Calculated properties

Hf3S2Se3Te (Cm), sheet, 1 layer / rVV10 / cleavage energy: 0.35 J/m2
monoclinic InSbSe (Pm), atomically thin sheet, 4 ML / r²SCAN+D3(BJ) / cleavage energy: 0.31 J/m2
triclinic SnAu2F8 (P-1), atomically thin sheet, layer count 1 / r²SCAN+D3(BJ) / cleavage energy: 0.32 J/m2
trigonal PbZnSeTe (P3m1), atomically thin sheet, layer count 1 / rVV10 / cleavage energy: 0.37 J/m2